Calculated properties

formula  space group  system  theory  calculated band-gap energy [eV]  experiment
zinc monoselenide  P4<sub>2</sub>/mnm  -1.5% biaxial strain in the (100) plane  DD-RSH-CAM  3.0  unstrained ZnSe (cubic (Td)): band gap = 2.82 eV (single crystal, direct)